DFT-HSE06 run on baddeleyite (ZrO2), aluminum-scandium pair (AlZr–ScZr), charge -1, spin 1/2, about C1 symmetry, nucleus: Zr with 7 O at 2.06 to 2.31 Å, 4.01 Å from the atom with the most spin (remark: this charge is never the stable one; the isotropic part is numerically unsure by about 3 MHz; the isotropic part lacks core polarization) finished: isotropic ⁹¹Zr hyperfine coupling a = -0.54 MHz
PBEsol on HSE06 geometries run on HfZrO4 (space group Pc), scandium-hydrogen pair (Sc(Hf)–H(i)), polar orthorhombic phase, Hf and Zr in alternate (001) planes, charge -1, spin 1/2, about C1 symmetry, nucleus: Zr with 7 O at 2.04 to 2.29 Å, 3.55 Å from the atom with the most spin (remark: hardly checked against measurements for such a metal; this charge is never the stable one; much of the isotropic part may be the PAW potential's error; the isotropic part is numerically unsure by about 3 MHz; the orbital term is left out, and may be large; the isotropic part lacks core polarization) finished: isotropic ⁹¹Zr hyperfine coupling a = -10.6 MHz